Computed values

crystal  space group  system  theory  calculated bandgap [eV]
LiC2O2  C2/m  -  GGA-PBEsol  2.14
GaCuI4  C2  -  BEEF-vdW  1.68
PbMgSi2Sb4  I-4  -  HSE06 hybrid DFT  0.00
Sb3AlN3P  P3m1  in the In3AlN3P lattice  HSE06 hybrid DFT  0.00